Calculated properties

r2SCAN meta-GGA run on LaCeO2 in P-4m2 finished: magnetic moment = 0.72 μB/atom
r2SCAN meta-GGA run on W7N8 in Cmmm finished: magnetic moment = 0.00 μB/atom